{"formula": "trigonal GaInNAs", "sg": "P3m1, #156", "case": "neutral indium-on-gallium antisite defect, periodic cell with 36 atoms", "xc": "GGA-PBEsol", "average DOS within approximately ±0.4 eV of the Fermi level [states/eV per atom]": 0.302}
{"formula": "L11 silver antimony ditelluride", "case": "neutral vacant tellurium site, periodic cell with 28 atoms", "xc": "GGA-PBE", "average DOS within approximately ±0.4 eV of the Fermi level [states/eV per atom]": 0.280}
{"formula": "hexagonal Mo3TiN4", "sg": "P63/mmc, #194", "case": "neutral molybdenum-on-titanium antisite defect, 32-atom supercell, elemental reference states", "xc": "r²SCAN", "remark": "doubtful: it includes the strain energy of another functional's geometry", "formation energy [eV]": 2.41}
{"formula": "orthorhombic SnGe(001) slab", "sg": "Pmma, #51", "case": "18.8 Å slab, dangling bonds saturated with H", "xc": "GGA-PBE", "film thickness t between the outermost non-hydrogen atom centers [Å]": 16.88, "shortest distance between non-H atoms [Å]": 2.577}
{"formula": "orthorhombic lead monoselenide", "sg": "Cmcm, #63", "case": "sheet, 2 layers thick", "xc": "optB88-vdW", "conduction band minimum below the vacuum level [eV]": 3.49, "experimental value": "PbSe (Fm-3m): electron affinity = 4.2 eV"}
{"formula": "rhombohedral Al2Ga2As3Sb", "sg": "R3m, #160", "xc": "GGA-PBE", "average volume per atom [A^3/atom]": 25.3}
{"formula": "Sn2Ge3S7Se3", "case": "sheet", "xc": "HSE03", "remark": "doubtful", "conduction band minimum below the vacuum level [eV]": 5.43}
{"formula": "rhombohedral TaSiC2", "sg": "R3m, #160", "xc": "r²SCAN", "remark": "doubtful: it includes the strain energy of another functional's geometry", "heat of formation [eV atom⁻¹]": -0.02}
{"formula": "Be3ZnO4", "sg": "Amm2", "case": "(010) surface, 10.2 Å film", "xc": "MACE-MPA-0 (machine-learned potential)", "surface energy γ [J/m2]": 3.07}
{"formula": "BaPtSb", "sg": "P-6m2", "case": "(11-20) surface, 11.5 Å film", "xc": "GGA-PBE", "mean nearest-neighbour (NN) spacing [Å]": 2.898, "slab thickness between the outermost nuclei [Å]": 9.681, "minimum atomic pair distance r_min [Å]": 2.587}
{"formula": "orthorhombic AlSc4N5(010) slab", "sg": "Immm, #71", "case": "slab thickness = 6.6 Å", "xc": "r²SCAN", "surface energy γ [J/m2]": 1.28}
{"formula": "monoclinic magnesium metasilicate(001) slab", "sg": "C2/m, #12", "case": "slab thickness = 11.1 Å", "xc": "GGA-PBE", "surface energy γ [J/m2]": 1.46}